* aqueous [Mo(C2H6O7P2)(H2O)4]⁺, octahedral, quartet, ligand bound by 2 phosphoryl O, protonated at alcohol O and phosphoryl O ×2; ligand, in any protonation state: 1-hydroxyethane-1,1-diphosphonate: ωB97M-V/SMD//B3LYP-D4 with no outer waters lowest Wiberg bond order from molybdenum to the ligand's P-bound O 0.46, maximum Mo–O_phosphoryl Wiberg bond order to the ligand 0.48, smallest WBI between Mo and a coordinated water molecule 0.33, Mo–H₂O Wiberg bond order (highest value) 0.37